According to BEEF-vdW on rescaled rev-vdW-DF2 geometries, outward diffusion of C at the Al-terminated NiAl(100) surface (1.5 C atoms/nm², from its most stable site 2.15 to 4.3 Å deep to that up to 2.15 Å deep) (remark: not checked against measurements; not the effective barrier, as the route passes a lower minimum that would trap the atom) has an E<sub>TS</sub> − E<sub>IS</sub> without zero-point energy of 0.06 eV.